formula  symmetry  case  theory  remark  result
monoclinic ZrO₂  P2₁/c  Zr-site Cr (Cr_{Zr}), in the q = +2 charge state  r2SCAN  such values missed their lab check, which had only other elements; metastable, as the same atoms form a lower defect; the ground state's spin is unsure  initial-state Zr 3d binding-energy shift from the perfect crystal (one atom 3.2 Å from the defect's centre) 0.37 eV; initial-state Zr 3d binding-energy shift from the perfect crystal (one atom 3.4 Å from the defect's centre) 0.39 eV; initial-state Zr 3d binding-energy shift from the perfect crystal (one atom 3.5 Å from the defect's centre) 0.21 eV; initial-state Zr 3d binding-energy shift from the perfect crystal (one atom 3.6 Å from the defect's centre, the lower in value of 2 sorts there) 0.23 eV; initial-state Zr 3d binding-energy shift from the perfect crystal (one atom 3.6 Å from the defect's centre, the higher in value of 2 sorts there) 0.35 eV; initial-state Zr 3d binding-energy shift from the perfect crystal (mean over 2 atoms 3.9 Å from the defect's centre) 0.57 eV
ordered Hf₀.₅Zr₀.₅O₂  Pc  Hf-site Al neighboring O-site F (Al_{Hf}–F_{O}), ferroelectric orthorhombic phase with alternating (001) planes of Hf and Zr, q = -2, at the O site neighboring 2 Hf at 2.04–2.13 Å and 1 Zr at 2.17 Å  r2SCAN  such values missed their lab check, which had only other elements  initial-state Zr 3d binding-energy shift from the perfect crystal (one atom 3.3 Å from the defect's centre) -1.21 eV; initial-state Zr 3d binding-energy shift from the perfect crystal (one atom 3.7 Å from the defect's centre) -0.50 eV